Computed values

amorphous oxide with a metal composition of In:Ga:Zn = 1:4:1, In atom (bonded to 5 O; 3.37 Å from the defect) at interstitial H (charge -1; as H on metal; nearest metals Ga at 1.6 Å, Zn at 2.7 Å, Ga at 3.1 Å, Ga at 3.2 Å and Zn at 3.3 Å) by LAK on r2SCAN geometries (remark: such values missed their lab check, which had only other elements; a learned potential made the glass; usually not the lowest form at this charge) → ¹¹⁵In quadrupolar coupling constant C_Q 232 MHz